First-principles data

Within HSE06 on r2SCAN geometries, ZnO (P63mc) with Zr on 6.25% of the Zn sites (2.6×10²¹ cm⁻³) (periodic array of neutral dopants, at the undoped r2SCAN lattice, no spin-orbit coupling) (remark: this method missed its lab check) is found to have a m*<sub>opt</sub> ∥ c (undoped host, rigid bands, same n) of 0.639 m0 and a Drude effective mass transverse to the c axis of the dopant-free host with the same number of electrons in rigid bands of 0.683 m0.

SnO<sub>2</sub>:Sb (P42/mnm, 4.17% of the Sn sublattice, [Sb] = 1.1×10²¹ cm⁻³) (periodic array of neutral dopants, at the undoped r2SCAN lattice, no spin-orbit coupling) was studied in r2SCAN meta-GGA (remark: the same calculation in HSE06 missed its lab check), where its m*<sub>opt</sub> ∥ c (undoped host, rigid bands, same n) equals 0.356 m0 and its Drude effective mass transverse to the c axis of the dopant-free host with the same number of electrons in rigid bands equals 0.435 m0.

GaN (P63mc) with Mg on 6.25% of the Ga sites (2.7×10²¹ cm⁻³) (periodic array of neutral dopants, at the undoped r2SCAN lattice, no spin-orbit coupling) was studied in HSE06 on r2SCAN geometries (remark: this method missed its lab check), where its m<sub>opt</sub>,c of the pristine host under rigid-band hole doping to the same carrier concentration equals 1.32 m0 and its m*<sub>opt</sub> ⊥ c (rigid-band model of the undoped host at the same hole density) equals 1.37 m0.

Within LAK on r2SCAN+rVV10 geometries, 2H-WSe<sub>2</sub> (P63/mmc) substitutionally doped with niobium to 5.0×10²⁰ cm⁻³ (3.12% of the tungsten sites) (bulk layered crystal, periodic array of neutral dopants, at the undoped r2SCAN+rVV10 lattice, no spin-orbit coupling) (remark: the same calculation in HSE06 missed its lab check) is found to have a m<sub>opt</sub>,c of the pristine host under rigid-band hole doping to the same carrier concentration of 1.08 m0 and a m*<sub>opt</sub> ⊥ c (rigid-band model of the undoped host at the same hole density) of 0.754 m0.

Within r2SCAN meta-GGA, Te-doped GaN (P63mc, 2.08% of N sites substituted, 9.2×10²⁰ cm⁻³) (periodic array of neutral dopants, at the undoped r2SCAN lattice, no spin-orbit coupling) (remark: the same calculation in HSE06 missed its lab check) is found to have a m*<sub>opt</sub> ∥ c (undoped host, rigid bands, same n) of 0.389 m0 and a Drude effective mass transverse to the c axis of the dopant-free host with the same number of electrons in rigid bands of 0.437 m0.

2H-WS2 (P63/mmc) with Ta on 12.5% of the W sites (2.3×10²¹ cm⁻³) (bulk layered crystal, periodic array of neutral dopants, at the undoped r2SCAN+rVV10 lattice, no spin-orbit coupling) was studied in TASK on r2SCAN+rVV10 geometries (remark: the same calculation in HSE06 missed its lab check), where its m<sub>opt</sub>,c of the pristine host under rigid-band hole doping to the same carrier concentration equals 1.17 m0 and its m*<sub>opt</sub> ⊥ c (rigid-band model of the undoped host at the same hole density) equals 0.724 m0.

Within LAK on r2SCAN geometries, Si3Ge (P-4m2) with Te on 4.17% of the Si sites (1.5×10²¹ cm⁻³) (ordered alloy, periodic array of neutral dopants, site beside 2 Si and 2 Ge, at the undoped r2SCAN lattice, site symmetry mm2, no spin-orbit coupling) (remark: the same calculation in HSE06 missed its lab check; another form is close in energy, and other methods may prefer it) is found to have a m*<sub>opt</sub> ∥ c (undoped host, rigid bands, same n) of 0.530 m0 and a Drude effective mass transverse to the c axis of the dopant-free host with the same number of electrons in rigid bands of 0.445 m0.

Within TASK on r2SCAN geometries, GaN (P63mc) with Sn on 2.78% of the Ga sites (1.2×10²¹ cm⁻³) (periodic array of neutral dopants, at the undoped r2SCAN lattice, no spin-orbit coupling) (remark: the same calculation in HSE06 missed its lab check) is found to have a m*<sub>opt</sub> ∥ c (undoped host, rigid bands, same n) of 0.409 m0 and a Drude effective mass transverse to the c axis of the dopant-free host with the same number of electrons in rigid bands of 0.465 m0.

N-doped 4H-SiC (P6₃mc, 1.56% of C sites substituted, 7.6×10²⁰ cm⁻³) (periodic array of neutral dopants, site beside 4 Si (quasi-cubic), at the undoped r2SCAN lattice, site symmetry 3m, no spin-orbit coupling) was studied in TASK on r2SCAN geometries (remark: the same calculation in HSE06 missed its lab check; another form is close in energy, and other methods may prefer it), where its m*<sub>opt</sub> ∥ c (undoped host, rigid bands, same n) equals 0.497 m0 and its Drude effective mass transverse to the c axis of the dopant-free host with the same number of electrons in rigid bands equals 0.373 m0.

Within HSE06 on r2SCAN+rVV10 geometries, 2H-MoS<sub>2</sub> (P63/mmc) containing 2.3×10²¹ cm⁻³ substitutional Ta_Mo defects (12.5% of Mo sites) (bulk layered crystal, periodic array of neutral dopants, at the undoped r2SCAN+rVV10 lattice, no spin-orbit coupling) (remark: this method missed its lab check) is found to have a m<sub>opt</sub>,c of the pristine host under rigid-band hole doping to the same carrier concentration of 1.16 m0 and a m*<sub>opt</sub> ⊥ c (rigid-band model of the undoped host at the same hole density) of 0.786 m0.

2H-MoSe<sub>2</sub> (P63/mmc) substitutionally doped with arsenic to 3.2×10²⁰ cm⁻³ (1% of the selenium sites) (bulk layered crystal, periodic array of neutral dopants, at the undoped r2SCAN+rVV10 lattice, no spin-orbit coupling) was studied in r2SCAN on r2SCAN+rVV10 geometries (remark: the same calculation in HSE06 missed its lab check), where its m<sub>opt</sub>,c of the pristine host under rigid-band hole doping to the same carrier concentration equals 1.24 m0 and its m*<sub>opt</sub> ⊥ c (rigid-band model of the undoped host at the same hole density) equals 0.864 m0.

ZnO (space group P63mc) doped with 2.6×10²¹ cm⁻³ Ga (6.25% of the Zn sublattice) (periodic array of neutral dopants, at the undoped r2SCAN lattice, no spin-orbit coupling) was studied in r2SCAN meta-GGA (remark: the same calculation in HSE06 missed its lab check), where its m*<sub>opt</sub> ∥ c (undoped host, rigid bands, same n) equals 0.570 m0 and its Drude effective mass transverse to the c axis of the dopant-free host with the same number of electrons in rigid bands equals 0.592 m0.

As-doped 4H-SiC (P6₃mc, 1.3×10²¹ cm⁻³, 2.78% of C sites substituted) (periodic array of neutral dopants, site beside 4 Si (hexagonal), at the undoped r2SCAN lattice, site symmetry 3m, no spin-orbit coupling) was studied in TASK on r2SCAN geometries (remark: the same calculation in HSE06 missed its lab check; another form is close in energy, and other methods may prefer it), where its m*<sub>opt</sub> ∥ c (undoped host, rigid bands, same n) equals 0.631 m0 and its Drude effective mass transverse to the c axis of the dopant-free host with the same number of electrons in rigid bands equals 0.369 m0.

2H-MoSe<sub>2</sub> (P63/mmc) substitutionally doped with phosphorus to 6.7×10²⁰ cm⁻³ (2.08% of the selenium sites) (bulk layered crystal, periodic array of neutral dopants, at the undoped r2SCAN+rVV10 lattice, no spin-orbit coupling) was studied in LAK on r2SCAN+rVV10 geometries (remark: the same calculation in HSE06 missed its lab check), where its m<sub>opt</sub>,c of the pristine host under rigid-band hole doping to the same carrier concentration equals 1.26 m0 and its m*<sub>opt</sub> ⊥ c (rigid-band model of the undoped host at the same hole density) equals 0.896 m0.

Within r2SCAN meta-GGA, P-doped 4H-SiC (P6₃mc, 0.781% of C sites substituted, 3.8×10²⁰ cm⁻³) (periodic array of neutral dopants, site beside 4 Si (quasi-cubic), at the undoped r2SCAN lattice, site symmetry 3m, no spin-orbit coupling) (remark: the same calculation in HSE06 missed its lab check; another form is close in energy, and other methods may prefer it) is found to have a m*<sub>opt</sub> ∥ c (undoped host, rigid bands, same n) of 0.450 m0 and a Drude effective mass transverse to the c axis of the dopant-free host with the same number of electrons in rigid bands of 0.389 m0.

Sb-doped ZnO (P63mc, 2.08% of Zn sites substituted, 8.8×10²⁰ cm⁻³) (periodic array of neutral dopants, at the undoped r2SCAN lattice, site symmetry 3m, no spin-orbit coupling) was studied in TASK on r2SCAN geometries (remark: the same calculation in HSE06 missed its lab check; another form is close in energy, and other methods may prefer it), where its m*<sub>opt</sub> ∥ c (undoped host, rigid bands, same n) equals 0.420 m0 and its Drude effective mass transverse to the c axis of the dopant-free host with the same number of electrons in rigid bands equals 0.439 m0.

P42/mnm SnO<sub>2</sub> containing 5.7×10²⁰ H atoms/cm³ in place of 1.04% of the O atoms (periodic array of neutral dopants, at the undoped r2SCAN lattice, no spin-orbit coupling) was studied in TASK on r2SCAN geometries (remark: the same calculation in HSE06 missed its lab check), where its m*<sub>opt</sub> ∥ c (undoped host, rigid bands, same n) equals 0.317 m0 and its Drude effective mass transverse to the c axis of the dopant-free host with the same number of electrons in rigid bands equals 0.383 m0.

Within LAK on r2SCAN geometries, InGaZnO4 (R3m) with Ta on 25% of the Ga sites (3.1×10²¹ cm⁻³) (crystal with Ga and Zn in separate layers, periodic array of neutral dopants, at the undoped r2SCAN lattice, no spin-orbit coupling) (remark: the same calculation in HSE06 missed its lab check; dopant states pin the Fermi level, so the carrier count is an estimate) is found to have a m*<sub>opt</sub> ∥ c (undoped host, rigid bands, same n) of 0.939 m0 and a Drude effective mass transverse to the c axis of the dopant-free host with the same number of electrons in rigid bands of 0.590 m0.

Within HSE06 on r2SCAN geometries, InGaZnO4 (R3m) with Ti on 11.1% of the Ga sites (1.4×10²¹ cm⁻³) (crystal with Ga and Zn in separate layers, periodic array of neutral dopants, at the undoped r2SCAN lattice, no spin-orbit coupling) (remark: this method missed its lab check) is found to have a m*<sub>opt</sub> ∥ c (undoped host, rigid bands, same n) of 0.534 m0 and a Drude effective mass transverse to the c axis of the dopant-free host with the same number of electrons in rigid bands of 0.424 m0.

Within TASK on r2SCAN geometries, InGaZnO<sub>4</sub> (space group R3m) with 4% Sn substitution on the Ga sublattice (4.9×10²⁰ cm⁻³) (crystal with Ga and Zn in separate layers, periodic array of neutral dopants, at the undoped r2SCAN lattice, no spin-orbit coupling) (remark: the same calculation in HSE06 missed its lab check) is found to have a m*<sub>opt</sub> ∥ c (undoped host, rigid bands, same n) of 0.376 m0 and a Drude effective mass transverse to the c axis of the dopant-free host with the same number of electrons in rigid bands of 0.366 m0.

Within LAK on r2SCAN geometries, P42/mnm SnO<sub>2</sub> containing 5.7×10²⁰ W atoms/cm³ in place of 2.08% of the Sn atoms (periodic array of neutral dopants, at the undoped r2SCAN lattice, no spin-orbit coupling) (remark: the same calculation in HSE06 missed its lab check) is found to have a m*<sub>opt</sub> ∥ c (undoped host, rigid bands, same n) of 0.309 m0 and a Drude effective mass transverse to the c axis of the dopant-free host with the same number of electrons in rigid bands of 0.376 m0.

Within TASK on r2SCAN geometries, Bi-doped 4H-SiC (P6₃mc, 1.3×10²¹ cm⁻³, 2.78% of C sites substituted) (periodic array of neutral dopants, site beside 4 Si (hexagonal), at the undoped r2SCAN lattice, site symmetry 3m, no spin-orbit coupling) (remark: the same calculation in HSE06 missed its lab check; another form is close in energy, and other methods may prefer it) is found to have a m*<sub>opt</sub> ∥ c (undoped host, rigid bands, same n) of 0.631 m0 and a Drude effective mass transverse to the c axis of the dopant-free host with the same number of electrons in rigid bands of 0.369 m0.

As-doped 4H-SiC (P6₃mc, 1.0×10²¹ cm⁻³, 2.08% of C sites substituted) (periodic array of neutral dopants, site beside 4 Si (hexagonal), at the undoped r2SCAN lattice, site symmetry 3m, no spin-orbit coupling) was studied in r2SCAN meta-GGA (remark: the same calculation in HSE06 missed its lab check; another form is close in energy, and other methods may prefer it), where its m*<sub>opt</sub> ∥ c (undoped host, rigid bands, same n) equals 0.613 m0 and its Drude effective mass transverse to the c axis of the dopant-free host with the same number of electrons in rigid bands equals 0.374 m0.

F-doped InGaZnO<sub>4</sub> (R3m, 2.78% of O sites substituted, 1.4×10²¹ cm⁻³) (crystal with Ga and Zn in separate layers, periodic array of neutral dopants, site beside 1 Ga and 3 Zn, at the undoped r2SCAN lattice, site symmetry m, no spin-orbit coupling) was studied in TASK on r2SCAN geometries (remark: the same calculation in HSE06 missed its lab check; another form is close in energy, and other methods may prefer it), where its m*<sub>opt</sub> ∥ c (undoped host, rigid bands, same n) equals 0.557 m0 and its Drude effective mass transverse to the c axis of the dopant-free host with the same number of electrons in rigid bands equals 0.444 m0.

Bi-doped Si<sub>3</sub>Ge (P-4m2, 2.08% of Si sites substituted, 7.5×10²⁰ cm⁻³) (ordered alloy, periodic array of neutral dopants, site beside 2 Si and 2 Ge, at the undoped r2SCAN lattice, site symmetry mm2, no spin-orbit coupling) was studied in r2SCAN meta-GGA (remark: the same calculation in HSE06 missed its lab check; another form is close in energy, and other methods may prefer it), where its m*<sub>opt</sub> ∥ c (undoped host, rigid bands, same n) equals 0.426 m0 and its Drude effective mass transverse to the c axis of the dopant-free host with the same number of electrons in rigid bands equals 0.453 m0.

S-doped GaN (P63mc, 1.39% of N sites substituted, 6.1×10²⁰ cm⁻³) (periodic array of neutral dopants, at the undoped r2SCAN lattice, no spin-orbit coupling) was studied in r2SCAN meta-GGA (remark: the same calculation in HSE06 missed its lab check), where its m*<sub>opt</sub> ∥ c (undoped host, rigid bands, same n) equals 0.343 m0 and its Drude effective mass transverse to the c axis of the dopant-free host with the same number of electrons in rigid bands equals 0.386 m0.

Within HSE06 on r2SCAN geometries, Si<sub>3</sub>Ge:P (host space group P-4m2, [P] = 3.8×10²⁰ cm⁻³, 3.12% of Ge sites) (ordered alloy, periodic array of neutral dopants, at the undoped r2SCAN lattice, no spin-orbit coupling) (remark: this method missed its lab check) is found to have a m*<sub>opt</sub> ∥ c (undoped host, rigid bands, same n) of 0.350 m0 and a Drude effective mass transverse to the c axis of the dopant-free host with the same number of electrons in rigid bands of 0.470 m0.